* beta-gallium oxide, substitutional phosphorus impurity at the oxygen site, charge +2, spin 1/2, on the O site with 3 Ga at a mean 1.91 Å, about C1 symmetry, nucleus: Ga with 3 O at 1.80 to 1.85 Å and 1 P at 2.24 Å, 2.24 Å from the atom with the most spin: PBEsol on HSE06 geometries (remark: this charge is never the stable one; the isotropic part lacks core polarization) isotropic hyperfine parameter a(⁶⁹Ga) -31.5 MHz, b(⁶⁹Ga) (axial hf term, A∥ = a + 2b) 2.71 MHz